First-principles data

When an O atom (of a hydroxyl; neighbours Zn at 2.00 Å (which has 4 O), Zn at 2.00 Å (4 O), Zn at 2.20 Å (3 O); H at 0.994 Å; 0.99 Å from the defect) at interstitial H (charge -1; as a hydroxyl; nearest metals Zn at 2.3 Å, Zn at 2.3 Å, Zn at 2.4 Å, Zn at 2.6 Å and Zn at 2.9 Å) in amorphous Ga-Zn oxide (Ga:Zn = 1:5) is calculated with LAK on r²SCAN geometries (remark: such values missed their lab check; a learned potential made the glass; it may ionize in a larger cell; metals trap two of the electrons, and in HSE06 such forms are almost never as stable as charge +1; includes a lasting rearrangement of the glass), the NQCC C_Q for ¹⁷O is -5.10 MHz and the asymmetry parameter of the nuclear quadrupole interaction is 0.12.

When an O atom (bonded to 2 Ga and 1 Zn; 2.85 Å from the defect) at an O vacancy holding one H (charge -1; as H on metal; the missing O was bonded to 2 Ga and 1 Zn; nearest metals Ga at 1.5 Å, Ga at 1.7 Å, Zn at 2.1 Å, Zn at 3.2 Å and Zn at 3.4 Å) in amorphous InGaZnO_x (In/Ga/Zn molar ratio 1/1/2) is calculated with LAK on r²SCAN geometries (remark: such values missed their lab check; a learned potential made the glass; metals trap two of the electrons, and in HSE06 such forms are almost never as stable as charge +1), the NQCC C_Q for ¹⁷O is 5.21 MHz.